First-principles data

At the HSE06 on r2SCAN+rVV10 geometries level, a free-standing (100) film of 8 cation layers cut from rock salt (Fm-3m) AlN (bare) (remark: this method missed its lab check; the k-mesh can miss a band edge) shows an ionisation energy (from the bulk band edge, mean of both faces) of 5.25 eV.